Calculated properties

MnCoPt3Ni3 (P-4m2) | WC | DOS within ~0.2 eV of EF: 1.069 states/eV per atom | spin polarization near EF: -55.24 % | maximum spin magnetic moment on a single atom: 3.653 μB
face-centered cubic platinum | r2SCAN meta-GGA | DOS within ~0.2 eV of EF: 1.770 states/eV per atom | avg. Fermi velocity vF: 4.296 10⁵ m/s | isotropic shear modulus μ (Hill approximation): 54.53 GPa | VRH-averaged elastic modulus E: 153.4 GPa | elastic tensor component C11: 335.4 GPa | elastic tensor component C12: 243.6 GPa; vs lab value: shear modulus = 63.7 GPa (fcc), Young's modulus = 172 GPa (293 K), C11 = 347 GPa (cubic, single crystal, 298 K), C12 = 251 GPa (cubic, single crystal, 298 K)
PbSiGe2 (Pmm2), +2.25% shear strain between [100] and [001] | GGA-PBEsol | DOS within ~0.2 eV of EF: 0.084 states/eV per atom | E_strained − E_unstrained: 1.605 meV/atom | τ: 0.895 GPa
B2 IrAl, at 4 GPa | GGA-PBE (remark: doubtful) | DOS within ~0.2 eV of EF: 0.272 states/eV per atom
hcp Re (P63/mmc) | WC | DOS within ~0.2 eV of EF: 0.859 states/eV per atom | avg. Fermi velocity vF: 5.479 10⁵ m/s
TiNbN2 (P4/mmm) | rev-vdW-DF2 | DOS within ~0.2 eV of EF: 0.484 states/eV per atom | relative energy vs. the Pmm2 polymorph: -102.5 meV/atom
Hf4CrN5 (I4/m) | DFT-LDA | DOS within ~0.2 eV of EF: 0.458 states/eV per atom | spin polarization near EF: 17.95 % | maximum spin magnetic moment on a single atom: 2.105 μB
Ti3Nb2Ru5 (P2/m), +0.8% uniaxial strain along [100] | r2SCAN meta-GGA | DOS within ~0.2 eV of EF: 0.635 states/eV per atom | E_strained − E_unstrained: 0.712 meV/atom | tension-positive uniaxial stress: 2.096 GPa